gaseous Nb(iPr)F4⁺, doublet, cation of: tetrafluoro(isopropyl)niobium by ωB97X-D3(BJ) → Nb-C distance (center to ligand) 2.540 Å, Nb-F distance (center to ligand) 1.809 Å, smallest C-Nb-F angle 80 degrees, largest C-Nb-F angle 176 degrees, smallest F-Nb-F angle 97 degrees, largest F-Nb-F angle 119 degrees